Simulation summary

According to r2SCAN molecular dynamics, the recoil ejection of F from the surface of fluorinated bixbyite-type In₂O₃(111) with a bridging F density of 3.4 nm⁻² (individual trajectory of fluorine recoiling perpendicularly outward from the very top of the slab, initial kinetic energy 5.29 eV, 2 F–In bonds to the surface, 0 K, 1.78 nm² cell) (remark: the fragment may still share charge with the slab where its flight was stopped) has a kinetic energy of the F along the normal (at 7.51 fs) of 4.60 eV, a kinetic energy of the F along the normal (at 15.91 fs) of 3.35 eV, a kinetic energy of the F along the normal (at 24.12 fs) of 2.41 eV, a kinetic energy of the F along the normal (at 35.95 fs) of 1.63 eV, a kinetic energy of the F along the normal (at 50 fs) of 1.22 eV and a kinetic energy of the F along the normal (at 63.13 fs) of 1.01 eV.

According to r2SCAN molecular dynamics, the recoil ejection of F from the surface of clean Al(100) surface after addition of 9.4 F/nm² (single trajectory, topmost F bonded to 1 surface Al atom and given 8.417 eV of kinetic energy along the outward normal, 1.27 nm² supercell, T = 0 K) has a kinetic energy of the F along the normal (at 6.05 fs) of 6.67 eV, a kinetic energy of the F along the normal (at 13.16 fs) of 4.44 eV, a kinetic energy of the F along the normal (at 20.34 fs) of 2.98 eV, a kinetic energy of the F along the normal (at 31.04 fs) of 1.83 eV and a kinetic energy of the F along the normal (at 44.13 fs) of 1.26 eV.